Calculations on Ge2Si [I-4m2, #119] ((110) biaxial strain, ε = -2%) with GFN1-xTB (tight binding) yield a mean atomic volume of 23.0 Å^3/atom.
Calculations on BAlAsSb [R3m, #160] with GGA-PBEsol yield a mean atomic volume of 20.6 Å^3/atom.
Calculations on ordered Cd0.25Hg0.75I2 [P-42m, #111] with PBEsol+D3(BJ) yield a calculated E_g (direct) of 1.164 eV.
Calculations on FeV2NbO8 [C2/m, #12] with GGA-PBE (remark: not the ground state) yield a heat of formation of -2.18 eV atom⁻¹.
Calculations on Sn3ZnO4 [P4mm, #99] with LDA yield a directionally averaged hole effective mass (harmonic mean) of 0.906 m_e.
Calculations on Co3Ir2Si10 [C2/m, #12] with r²SCAN yield a mean atomic volume of 13.6 Å^3/atom.
Calculations on Co5Cu [P-3m1, #164] ((0001) biaxial strain, ε = +0.8%) with GGA-PBE yield a mean atomic volume of 11.2 Å^3/atom.
In the lab, unstrained AlAs (F-43m) shows a shear modulus of 44 GPa and a Young's modulus of 116 GPa. Calculations on wurtzite AlAs (in the GaAs lattice) with GFN1-xTB (tight binding) yield a G_Hill of 25.51 GPa, a polycrystalline Young's modulus (Hill) of 60.83 GPa, an elastic stiffness constant C11 of 69.56 GPa, an elastic stiffness constant C12 of 18.12 GPa, an elastic stiffness constant C13 of 8.81 GPa and an elastic stiffness constant C33 of 86.30 GPa.